According to r2SCAN+rVV10, the reaction O-H* + Ru(tmm)(CO)3 → O-Ru(CO)3(tmm·H)* (Ru(tmm)(CO)3 = tricarbonyl(trimethylenemethane)ruthenium) at a full inhibitor layer of 1,2,4-triazole (bound by triazole + OH* → C2H2N3* + H2O; 3.4 per nm²) on a-SiO<sub>2</sub> slab with 4.1 surface OH per nm² (A = 1.45 nm² per cell) (remark: not checked against measurements; an unconfirmed saddle; one patch of a glass that a learned potential made; the slab has a lower form) has a transition-state energy (relative to the separated reactants) of 1.61 eV, an activation barrier (from the adsorbed state) of 2.21 eV and a shift of the transition-state energy by the inhibitor (inhibited less uninhibited surface, each at its best site) of 1.44 eV.